{"formula": "Si2H6 adsorbed on Si-terminated TaSi2(10-12) precovered with 3.9 N(CH3)2 per nm²", "case": "1.53 nm² cell", "xc": "optB88-vdW//rev-vdW-DF2", "remark": "the same calculation in rev-vdW-DF2 missed its lab check on clean surfaces; an adsorbed state may be short-lived", "ΔE_ads (negative for stable adsorption) [eV]": -0.45}
{"formula": "the reaction HCOOH* → HCOO* + H* on Rh(111) precovered with 1.9 acac per nm²", "case": "1.57 nm² cell, acac: acetylacetonate", "xc": "r2SCAN+rVV10//rev-vdW-DF2", "remark": "the same calculation in rev-vdW-DF2 missed its lab check on clean surfaces' barriers; the slab's lower magnetic state isn't used", "Ea from the adsorbed reactant [eV]": 0.27, "reverse reaction barrier with respect to separately adsorbed products [eV]": 0.97}